Calculated properties

compound & symmetry & system & theory & adsorption energy of H2O by HSE06+D4 [eV] \\
\hline
iron oxide (FeO$_2$) & P4$_2$/mnm, #136 & (110) face & the study of adsorption in HSE06+D4 (starting from r²SCAN's structures) & -0.93 \\